Calculated properties

* Magnéli phase Ti7O13: r2SCAN+U shifted to the HSE06 gap RI at 589 nm (49° from the c axis) 1.64, refractive index for 589 nm light polarised at an angle of 19° to the b-axis 2.23, RI at 589 nm (42° from the c axis) 2.46